DFT results

tetragonal SrCu₂O₂ in I4₁/amd, tetragonal, +3% isotropic strain within the (100) plane
functional: r2SCAN
hole mass (harmonic mean over directions): 0.806 m_e
energy relative to the unstrained cell: 12.75 meV/atom
mean in-plane stress, positive in tension: 4.531 GPa

hexagonal Ga₂AlBN₄ in P6̄m2, hexagonal
functional: r2SCAN
hole mass (harmonic mean over directions): 0.450 m_e

trigonal TeAsI in P3m1, trigonal
functional: TASK
hole mass (harmonic mean over directions): 0.652 m_e

CaY2ZrO6 in R3, +6.75% shear strain between [0001] and [11-20]
functional: r2SCAN
remark: doubtful
hole mass (harmonic mean over directions): 2.617 m_e

NaRa2ReO6 in Fm-3m
functional: PBEsol
remark: doubtful
hole mass (harmonic mean over directions): 4.419 m_e

hexagonal CaPdO₃ in P6₃/mmc, hexagonal
functional: PBEsol
hole mass (harmonic mean over directions): 1.943 m_e

orthorhombic CdHgZn₂S₄ in Ama2, orthorhombic
functional: r2SCAN
hole mass (harmonic mean over directions): 0.352 m_e
energy relative to the I-4 order: 15.09 meV/atom

C22H25Br2NO2S2Sn in P-1
functional: optB88-vdW
hole mass (harmonic mean over directions): 3.755 m_e